- α-quartz SiO2 (space group P3221), interstitial N, charge 0, spin 1/2, about C1 symmetry, nucleus: O with 1 N at 1.31 Å, part of the defect and with the most spin: r2SCAN on HSE06 geometries (remark: in a test radical the isotropic part was over 25% off the all-electron value) ¹⁷O isotropic hyperfine coupling constant -72.5 MHz, anisotropic ¹⁷O hyperfine coupling constant b (A∥ = a + 2b) -97.6 MHz
- monoclinic hafnium oxide (space group P21/c, no. 14), Li substituting for Hf, charge -2, spin 1/2, about C1 symmetry, nucleus: O with 3 Hf at 2.03 to 2.16 Å, 2.8 Å from the atom with the most spin: hybrid DFT (HSE06) (remark: this charge is never the stable one) ¹⁷O isotropic hyperfine coupling constant -6.90 MHz, anisotropic ¹⁷O hyperfine coupling constant b (A∥ = a + 2b) -6.48 MHz, ¹⁷O quadrupole coupling constant -0.99 MHz, electric field gradient asymmetry parameter 0.54, N↑ − N↓ in the atom's Voronoi cell 0.035 electrons, site-projected net spin of s character (PAW sphere) 0.001 electrons